First-principles data

MgY2S3 (I4/mmm), (1 0 0) surface, 7.6 Å thick film | r²SCAN+SOC (remark: doubtful) | density of states N(E) averaged over approximately E_F ± 0.2 eV 0.358 states/eV per atom
LaYGaAl (F-43m), Zn_{Al} center, 1 out of 16 | PBEsol | density of states N(E) averaged over approximately E_F ± 0.4 eV 0.524 states/eV per atom
InAl3N4 (Pm), C substituting for N (site 4 of 4), 6.25% C | r2SCAN | lattice constant a 5.225 Å | b-axis lattice constant 3.174 Å | c-axis lattice parameter 5.631 Å | average nearest-neighbor distance at the 4-coordinate dopant site 2.025 Å | atomic volume change ΔΩ/Ω_0 0.746 %
Pd5Au2Ag (Pbam), Cu_{Ag} center, 1 out of 4 | r²SCAN+SOC (remark: doubtful: it includes the strain energy of another functional's geometry) | energy of substitution -0.01 eV
HfZrB4 (P6/mmm), (11-20) surface, 7.9 Å film | r2SCAN | average nearest-neighbor distance 2.009 Å | film thickness t from the outermost nuclear positions 6.512 Å | shortest interatomic distance 1.725 Å
LaLu3Co2Sn5 (Cm) | HSE06 | formation energy from the elements -0.50 eV per atom
YAgAl2 (C2/m), neutral V_{Al} center, 36 atoms per supercell, pure elements as reference | PBEsol | defect formation energy 1.85 eV
Mg4Pt2GaGe, (11-20) film, about 11 Å thick (on the ordered crystal's own axes), with Hg for the outermost Mg | vdW-DF3-opt1 (remark: doubtful) | density of states N(E) averaged over approximately E_F ± 0.2 eV 0.342 states/eV per atom